compound	space group	functional	result
Pt2ZnIn2	P-3m1, No. 164	r2SCAN	(ρλ)_max (worst transport axis) 15.6 ×10⁻¹⁶ Ω m²
Ag3Ga5	Imm2, No. 44	r2SCAN	ΔE_f 0.1 eV atom⁻¹
CaCu4Ge	F-43m, No. 216	r2SCAN	cell volume per atom 15 A^3/atom
MnZn2H5	Imm2	r2SCAN shifted to the HSE06 gap	calculated optical absorption onset relative to E_g 0.37 eV; direct absorption onset at α = 10 μm⁻¹ 4.24 eV; direct absorption coefficient at 589 nm 0.00 per μm; η_max of an ideal 0.5 μm thick solar cell (direct transitions only) 5.5 %